Calculated properties

With rev-vdW-DF2, we obtain for CaPdTe (P-6m2) an elastic Debye temperature θD of 173.8 K.